Formula & Space group & Case & Theory & Remark & Result & experimental value \\
\hline
Cu2 Fe3 Pt3 & Cmmm & - & DFT (LDA) & doubtful: it includes the strain energy of another functional's geometry & formation energy from the elements -0.02 eV per atom & - \\
Ca1 La1 Te4 Y2 & Imma & Imma order with 62% unlike pairs & optB86b-vdW & - & mean density of states in a window of roughly ±0.4 eV centred on E$_{F}$ 0.572 states/eV per atom & - \\
In$_{2}$O$_{3}$ (indium(III) oxide) & Cmc2$_{1}$ & -1.5% biaxial strain in the (001) plane & DFT-PBEsol & doubtful & m$_{h}$* (harmonic average over directions) 2.516 mₑ & - \\
CdHg3ZnSe5 & Imm2 & - & DFT-r2SCAN & - & formation energy from the elements -0.45 eV per atom & - \\
Ba1 Gd2 Se3 & P-3m1 & on the lattice of BaLa2Se3 & DFT-PBEsol & - & net magnetic moment μ 2.26 μB per atom & - \\
As1 K2 P1 Si1 & Ima2 & -2.4% uniaxial strain along [001], other dimensions held & WC & - & theoretical lowest direct band-gap energy E$_{dir}$ 1.528 eV & - \\
C$_{14}$H$_{24}$Si$_{2}$ & C2/m & at 2 GPa & HSE06+D3 & doubtful: two programs disagree under rVV10 & volumetric strain -12.37 % & - \\
Ba1 Pd1 S2 & Cmcm & -3% biaxial strain in the (001) plane, other dimensions held & DFT-HSE06 & - & average distance from each atom to its closest neighbor 2.524 Å; minimum distance from Ba to its nearest neighbors 3.057 Å; maximum distance from Ba to its first-shell neighbors 3.380 Å & - \\
Ge1 In2 N4 Zn1 & I-42m & - & MACE-MPA-0+D3(BJ) (machine-learned potential) & - & elastic stiffness coefficient c$_{44}$ 77.38 GPa; ν (Hill average) 0.319; v$_{L}$ (polycrystal) 5.532 km s⁻¹; transverse wave speed c$_{T}$ in a polycrystalline solid 2.851 km s⁻¹; elastic Debye temperature θ$_{D}$ 399.8 K & - \\
Bi3 In4 Ni5 & P3m1 & - & DFT-PBEsol & - & formation energy from the elements 0.06 eV per atom & - \\
Al1 Ga1 Hf6 & P-6m2 & - & DFT-r2SCAN & - & average volume per atom 20.0 Å3/atom & - \\
Cr4 Mo1 Zn1 & F-43m & - & DFT-r2SCAN & - & mean density of states in a window of roughly ±0.2 eV centred on E$_{F}$ 0.394 states/eV per atom; G$_{VRH}$ 106.0 GPa; VRH-averaged elastic modulus E 276.4 GPa; elastic stiffness coefficient c$_{11}$ 355.0 GPa; elastic stiffness coefficient c$_{12}$ 175.2 GPa; elastic stiffness coefficient c$_{44}$ 118.3 GPa & - \\
Cd2 Fe3 In1 & P4/mmm & - & DFT-r2SCAN & - & net magnetic moment μ 1.39 μB per atom & - \\
O6 Pb1 Sr2 Ti1 & R-3 & - & HLE17 & doubtful & m$_{h}$* (harmonic average over directions) 2.274 mₑ & - \\
As2 Ce1 Co1 Ni1 & P4/nmm & -3.6% uniaxial strain along [110] & DFT-PBEsol & - & mean density of states in a window of roughly ±0.2 eV centred on E$_{F}$ 0.833 states/eV per atom; total energy per atom referenced to zero strain 10.00 meV atom⁻¹; σ (uniaxial, tension positive) -5.723 GPa & - \\
N3 O1 Ta1 Y2 & Immm & at 5 GPa & N12-SX & - & theoretical band gap E$_{g}$ 1.29 eV & - \\
Ge1 S1 Sn1 Te1 & P4/mmm & at 2 GPa & DFT-r2SCAN & - & lattice parameter a 4.198 Å; lattice parameter c 5.779 Å; ρ$_{calc}$ 5.723 g/cm^3; average distance from each atom to its closest neighbor 2.889 Å & - \\
As2 Li3 Sc1 & P-3m1 & - & DFT-r2SCAN & - & mean density of states in a window of roughly ±0.2 eV centred on E$_{F}$ 0.029 states/eV per atom & - \\
Ga1 In5 P3 Sb3 & P3m1 & - & SevenNet-0 (machine-learned potential) & - & average volume per atom 30.3 Å3/atom & - \\
pyrite-type palladium diselenide & - & at 5 GPa & DFT-r2SCAN & - & theoretical band gap E$_{g}$ 0.00 eV & PdSe2 (distorted pyrite-type orthorhombic, Pbca) at ambient pressure: band gap = 0.4 eV \\
Co2 Ni8 Rh1 & C2/m & -2.4% biaxial strain in the (010) plane, other dimensions held & DFT-r2SCAN & - & net magnetic moment μ 0.91 μB per atom & - \\
Ir3 Y2 Zr1 & P4/mmm & - & DFT-r2SCAN & - & mean density of states in a window of roughly ±0.2 eV centred on E$_{F}$ 0.440 states/eV per atom & - \\
Ca2PI & P3m1 & - & SCAN & - & theoretical lowest direct band-gap energy E$_{dir}$ 2.568 eV & - \\
Fe1 Ni2 & P-3m1 & - & DFT-PBEsol & - & average volume per atom 10.6 Å3/atom & - \\
Br2 Pd1 S6 & P-1 & +1% uniaxial strain along [001], other dimensions held & r2SCAN+rVV10 & - & m$_{h}$* (harmonic average over directions) 1.299 mₑ; total energy per atom referenced to zero strain 0.213 meV atom⁻¹; σ (uniaxial, tension positive) 0.407 GPa & - \\
BaPb3O4 & Cmmm & - & DFT-r2SCAN & - & formation energy from the elements -1.50 eV per atom & - \\
Se4 Ta1 W1 & Cmm2 & - & rev-vdW-DF2 & - & theoretical band gap E$_{g}$ 0.00 eV & - \\
Cu1 Rh1 Sn1 Ti1 & F-43m & - & PET-MAD-S 1.6 (machine-learned potential) & doubtful: the cell is unstable against strain in DFT & v$_{L}$ (polycrystal) 4.793 km s⁻¹; transverse wave speed c$_{T}$ in a polycrystalline solid 2.098 km s⁻¹; elastic Debye temperature θ$_{D}$ 283.8 K & - \\
Fe1 Mg2 Pt3 & P4/mmm & - & SOGGA & - & average volume per atom 14.7 Å3/atom & - \\
Ba3 Ge2 Pb2 & Immm & - & DFT-PBEsol & - & formation energy from the elements -0.51 eV per atom & - \\
BaLuTe2H & P4/mmm & on the lattice of BaLuTe2F & DFT-PBEsol & - & elastic stiffness coefficient c$_{33}$ 75.50 GPa; elastic stiffness coefficient c$_{44}$ 16.06 GPa; ν (Hill average) 0.240; v$_{L}$ (polycrystal) 3.399 km s⁻¹; transverse wave speed c$_{T}$ in a polycrystalline solid 1.989 km s⁻¹; elastic Debye temperature θ$_{D}$ 212.2 K & - \\
Ca1 Rh1 S6 Sr2 & P2$_{1}$/c & - & r2SCAN+rVV10 & - & average volume per atom 22.2 Å3/atom & - \\